formula & system & method & remark & ionization potential [eV] \\
\hline
PtZrTiS6 & sheet, +1.5% biaxial strain in its plane & PBE+SOC & - & 6.25 \\
BePS$_3$ & freestanding sheet & hybrid DFT (HSE06) & - & 6.66 \\
ZrTiSeS3O2 & sheet, +4% biaxial strain in its plane & DFT (r2SCAN) & doubtful & 6.01 \\
As$_4$Se$_3$S$_3$ & freestanding sheet, +4% uniaxial strain along the shortest lattice vector & PBE0@PBE & doubtful & 6.32 \\